Simulation summary

Compound, Case, Method, Remark, Shortest bond from adsorbate P to surface Zr [Å], Maximum change in P–H bond length upon adsorption [Å]
PH3 adsorbate on a bare m-ZrO2(001) slab, "coverage 0.93 per nm², intact", r²SCAN+rVV10, "the surface is metastable, as it has a lower form", 2.91, -0.016